GeSi2O6 (C2) by mBJ => calculated maximum bandgap in the neighbourhood of the Fermi energy 6.988 eV, calculated E_gap (HOMO-LUMO) 6.988 eV
metallic silver (Ag) (R-3m), (11-20) face, 4.3-Å-thick slab by r²SCAN => surface energy γ 1.06 J/m2; vs experiment: Ag (Fm-3m): mean surface energy = 1.13 J/m² (solid-vapor interface)
Zn5S4Te (I-4m2) by LDA => E_f -0.75 eV/atom
NiGaS2Br2, 2D sheet by GGA-PBEsol => density of states within about 0.4 eV of the Fermi energy 0.405 states/eV per atom, spin polarization around the Fermi energy 4.80 %, max. atomic spin moment ms 0.051 Bohr magnetons
CaPbTe2, film with its surfaces parallel to the (11-20) planes, ~9 Å slab cut parallel to {110} of the cubic parent structure, with Se occupying the outermost Te sites by GGA-PBEsol => mean nearest-neighbour distance 2.929 Å, distance between the outermost atomic planes 6.528 Å, distance from a substituted site to the nearest host atom in the film 2.853 Å
Hf6Se10TeS, 2D sheet by PET-MAD-S 1.6+D3(BJ) (machine-learned potential) => E_mix (reference: Hf3Se5Te and Hf3Se5S sheets of the same type) -0.704 meV/atom
titanium(IV) telluride (TiTe2) (R3m), 2D sheet, 1 monolayer by rev-vdW-DF2 => mean nearest-neighbour distance 2.793 Å, distance between the outermost atomic planes 3.576 Å, a 3.717 Å
RhPd2, film with its surfaces parallel to the (0001) planes, ~14 Å slab cut parallel to {111} of the cubic parent structure, with Ni occupying the outermost Pd sites by GGA-PBEsol => density of states within about 0.2 eV of the Fermi energy 2.042 states/eV per atom, spin polarization around the Fermi energy -26.89 %, max. atomic spin moment ms 0.898 Bohr magnetons
Hf2CoAuSn2 (R3m), Fe substituting for Co, 1 in 4 by GGA-PBEsol => a 4.391 Å, c-axis length 21.54 Å, average nearest-neighbor distance at the 8-coordinate dopant site 2.609 Å, lattice volume change on a per-atom basis 0.361 %
Bi2RuFeO6 (R3) by GGA-PBEsol (remark: not the ground state) => density of states within about 0.4 eV of the Fermi energy 0.679 states/eV per atom, spin polarization around the Fermi energy -1.67 %, max. atomic spin moment ms 3.370 Bohr magnetons
WMoS4 (P-3m1), neutral S-site vacancy (V_S) (site 3 of 4), pure-element reservoirs, 48-atom supercell by MACE-MPA-0+D3(BJ) (machine-learned potential) => formation energy E_f 2.99 eV
GaAl4P5 (Imm2), (100) surface, 7.7 Å film by GGA-PBEsol => surface energy γ 0.97 J/m2
calcium carbodiimide (CaCN2) (R-3m), Ga dopant on a C site (Ga_C), on 1 of 8 sublattice sites by r²SCAN => ΔE_sub 4.51 eV
TiVSi4 (F222), (110) surface, 6.1 Å film by GGA-PBEsol => surface energy γ 2.67 J/m2
iron palladium (FePd) (P6_3/mmc) by GGA-PBEsol => a 2.673 Å, c-axis length 8.560 Å
rhodium monosilicide (RhSi) (P2_1/c), (010) face, 9.2-Å-thick slab by GGA-PBE => mean nearest-neighbour distance 2.389 Å, film thickness measured between the outermost atomic centers 7.510 Å, shortest nearest-neighbor distance 2.331 Å